DFT results

Calculations on Sn₂P₂S₆ (space group #7) with G0W0 with the Bethe-Salpeter equation (from r2SCAN) yield a lowest direct excitonic transition energy from G₀W₀ and the Bethe–Salpeter equation of 3.11 eV and a calculated electron–hole binding energy counted in the optical gap E_opt of 0.24 eV. With r2SCAN+rVV10, we obtain for La₂MgPtSe₅ (space group #62) a net spin moment of 0.00 Bohr magnetons per atom.